DFT results

[r2SCAN+rVV10 with HSE06 band edges] hexagonal YSi2(11-20) on rhombohedral SmSI(0001) (remark: this method failed a lab check: a barrier's change between two metals on one substrate; 4f levels left out): Schottky barrier to the conduction band = 0.41 eV, Schottky barrier to the valence band = 2.76 eV
[HSE06] substitutional Sn on the Si site at the ScSi(010)/Si(001) interface, impurity sheet density 1.69×10¹⁴ cm⁻² (remark: the Fermi level reaches a band edge; an idealized interface; the same calculation in r2SCAN failed its lab check): n-type Schottky barrier height = 0.00 eV, p-type Schottky barrier height = 1.15 eV
[r2SCAN+rVV10 with HSE06 band edges] trigonal HfTe2(0001) on cubic LiAlSi(110) (remark: this method failed a lab check: a barrier's change between two metals on one substrate): Schottky barrier to the conduction band = 0.45 eV, Schottky barrier to the valence band = 0.01 eV
[r2SCAN with hybrid band edges] amorphous Zn0.6Ho0.4O1.2 on top of 1L-MoSe2 (remark: a learned potential made the glass; this method failed its lab check; 4f levels left out): conduction band offset ΔE_c (positive if lower in MoSe2) = 1.346 eV, valence band offset ΔE_v (positive if lower in Zn0.6Ho0.4O1.2) = 1.004 eV
[r2SCAN with HSE06 band edges] GaN(0001) covered by ZrAs (remark: this method failed its lab check): Schottky barrier to the conduction band = 1.51 eV, Schottky barrier to the valence band = 1.64 eV
[r2SCAN+rVV10 with HSE06 band edges] rhombohedral Ni3Se2(01-12) on rhombohedral B(11-20) (remark: this method failed a lab check: a barrier's change between two metals on one substrate): Schottky barrier to the conduction band = 2.13 eV, Schottky barrier to the valence band = -0.08 eV
[r2SCAN with HSE06 band edges] NbSi2 on α-Ga2O3(0001) (remark: this method failed its lab check): Schottky barrier to the conduction band = 1.41 eV, Schottky barrier to the valence band = 3.22 eV
[r2SCAN+rVV10 with HSE06 band edges] tetragonal Mo2N(001) on orthorhombic SiSe2(010) (remark: this method failed a lab check: a barrier's change between two metals on one substrate): Schottky barrier to the conduction band = 1.43 eV, Schottky barrier to the valence band = 1.22 eV
[r2SCAN+rVV10 with HSE06 band edges] Rh(001) coating on MgWO4(010) (wolframite structure): Schottky barrier to the conduction band = 1.05 eV
[r²SCAN] Pt_Ti substitutional impurity at the interface between TiC(111) and 4H-SiC(0001), impurity sheet density 3.05×10¹⁴ cm⁻² (remark: the cell has a built-in field; a lone dopant may differ; an idealized interface; this method failed its lab check on Si and Ge): n-type Schottky barrier height = 0.69 eV, p-type Schottky barrier height = 1.91 eV
[r2SCAN+rVV10 with HSE06 band edges] cubic HfRu(110) on orthorhombic YBO3(100) (remark: this method failed a lab check: a barrier's change between two metals on one substrate): Schottky barrier to the conduction band = 2.15 eV, Schottky barrier to the valence band = 4.96 eV
[r2SCAN with HSE06 band edges] BeTe(110) covered by PtSi (remark: this method failed a lab check: a barrier's change between two contacts on one III–V crystal; this method failed a lab check: a barrier's change between two nitrides or other such compounds on Si or Ge): Schottky barrier to the conduction band = 1.72 eV, Schottky barrier to the valence band = 0.68 eV
[r2SCAN with hybrid band edges] amorphous Mg0.8Sc0.2O1.1 on top of Si (remark: a learned potential made the glass; this method failed its lab check): conduction band offset ΔE_c (positive if lower in Si) = 1.585 eV, valence band offset ΔE_v (positive if lower in Mg0.8Sc0.2O1.1) = 3.127 eV
[r2SCAN with HSE06 band edges] AlGaAs2(001) covered by FeGe (remark: this method failed a lab check: a barrier's change between two contacts on one III–V crystal; this method failed a lab check: a barrier's change between two nitrides or other such compounds on Si or Ge): Schottky barrier to the conduction band = 0.95 eV, Schottky barrier to the valence band = 0.79 eV
[r2SCAN with HSE06 band edges] GaN(10-10) covered by ErH2 (remark: this method failed its lab check; 4f levels left out): Schottky barrier to the conduction band = 0.79 eV, Schottky barrier to the valence band = 2.36 eV
[r2SCAN with HSE06 band edges] AlGaN2(0001) covered by TaV2 (remark: this method failed its lab check): Schottky barrier to the conduction band = 1.86 eV, Schottky barrier to the valence band = 2.32 eV
[r2SCAN with hybrid band edges] amorphous La0.6Sc0.4O1.5 on top of SiGe (remark: a learned potential made the glass; this method failed its lab check): conduction band offset ΔE_c (positive if lower in SiGe) = 2.209 eV, valence band offset ΔE_v (positive if lower in La0.6Sc0.4O1.5) = 2.282 eV
[r2SCAN with HSE06 band edges] Si(110) covered by Y3Si5, with Au segregation (remark: this method failed its lab check): Schottky barrier to the conduction band = 0.51 eV, Schottky barrier to the valence band = 0.61 eV
[r2SCAN+rVV10 with HSE06 band edges] hexagonal YGa2(10-11) on orthorhombic BiNbO4(010) (remark: this method failed a lab check: a barrier's change between two metals on one substrate): Schottky barrier to the conduction band = 1.20 eV, Schottky barrier to the valence band = 2.94 eV
[r²SCAN] Pt(110)/β-Ga2O3(100) contact with an interfacial H interstitial, impurity sheet density 1.89×10¹⁴ cm⁻² (remark: a lone dopant may differ; an idealized interface; this method failed its lab check on Si and Ge): n-type Schottky barrier height = 0.40 eV, p-type Schottky barrier height = 2.62 eV
[r2SCAN+rVV10 with HSE06 band edges] cubic NdCd(111) on monoclinic ZnSiO3(100) (remark: this method failed a lab check: a barrier's change between two metals on one substrate; 4f levels left out): Schottky barrier to the conduction band = 0.56 eV, Schottky barrier to the valence band = 4.99 eV
[r2SCAN+rVV10 with HSE06 band edges] cubic Ag(111) on orthorhombic As2O5(101) (remark: this method failed a lab check: a barrier's change between two metals on one substrate): Schottky barrier to the conduction band = 0.38 eV, Schottky barrier to the valence band = 3.41 eV
[r²SCAN] TiN(001)/In0.5Ga0.5As(001) interface with Be substituted for Ga or In, impurity sheet density 1.44×10¹⁴ cm⁻² (remark: the Fermi level reaches a band edge; an idealized interface; this method failed its lab check on Si and Ge): n-type Schottky barrier height = 0.37 eV, p-type Schottky barrier height = -0.08 eV
[r²SCAN] interstitial H at the C54-TiSi2(111)/Si(001) interface, impurity sheet density 1.12×10¹⁴ cm⁻² (remark: an idealized interface; this method failed its lab check): n-type Schottky barrier height = 0.34 eV, p-type Schottky barrier height = 0.44 eV
[r2SCAN+rVV10 with HSE06 band edges] 1L-ZrS2/Os(0001) (remark: this method failed a lab check: a barrier's change between two contacts, against spectra): Schottky barrier to the conduction band = 0.573 eV, Schottky barrier to the valence band = 1.413 eV
[r2SCAN with HSE06 band edges] CdTe(001) covered by Sc3In (remark: this method failed its lab check): Schottky barrier to the conduction band = 0.23 eV, Schottky barrier to the valence band = 1.01 eV
[r2SCAN+rVV10 with HSE06 band edges] 1L-WSe2/Co(10-10) (remark: this method failed a lab check: a barrier's change between two contacts, against spectra): Schottky barrier to the conduction band = 0.714 eV, Schottky barrier to the valence band = 1.036 eV
[r2SCAN with HSE06 band edges] AlSb(110) covered by Ru (remark: this method failed a lab check: a barrier's change between two contacts on one III–V crystal; this method failed a lab check: a barrier's change between two nitrides or other such compounds on Si or Ge): Schottky barrier to the conduction band = 0.63 eV, Schottky barrier to the valence band = 0.94 eV
[r2SCAN with HSE06 band edges] BeTe(110) covered by LaPd3 (remark: this method failed its lab check): Schottky barrier to the conduction band = 1.48 eV, Schottky barrier to the valence band = 0.93 eV
[r2SCAN with HSE06 band edges] W on InAlAs2(110) (remark: this method failed a lab check: a barrier's change between two contacts on one III–V crystal; this method failed a lab check: a barrier's change between two nitrides or other such compounds on Si or Ge): Schottky barrier to the conduction band = 0.40 eV, Schottky barrier to the valence band = 0.96 eV
[r2SCAN with HSE06 band edges] Ga2AsP(110) covered by AuIn2 (remark: this method failed its lab check): Schottky barrier to the conduction band = 1.25 eV, Schottky barrier to the valence band = 0.56 eV
[r2SCAN+rVV10 with HSE06 band edges] orthorhombic Ni2Si(001) on tetragonal CuPN2(110) (remark: this method failed a lab check: a barrier's change between two metals on one substrate): Schottky barrier to the conduction band = 2.07 eV, Schottky barrier to the valence band = 1.22 eV